Computed values

| Compound | Case | Method | Remark | Mean harmonic wavenumber weighted by IR intensity [1/cm] |
|---|---|---|---|---|
| OH-terminated α-cristobalite SiO2(101) with 4.9 single Si-OH groups per nm² | band of the skeletal bend at CH bonded to two C and Ru (mixed with the antisymmetric Ru-C stretch of CH bonded to two C and Ru; the lower in wavenumber of 2 such; 2 modes per cell) at the reacting site after the step O-H* + RuCp2 → O-Ru(C5H5)* + CpH, in-plane cell area of 1.6 nm² | DFT-PBEsol | such values missed their lab check in r2SCAN+rVV10; the product may have lower forms | 567 |
| otherwise H-covered Si(111) | band of the bend of SiH bonded to three Si (6 modes per cell) at the reacting site after the step SiH2Cl2(g) → SiHCl2* + H* (at two neighbouring top atoms (bare Si and bare Si)), 1.2 nm² cell | DFT-PBEsol | the product may have lower forms | 592 |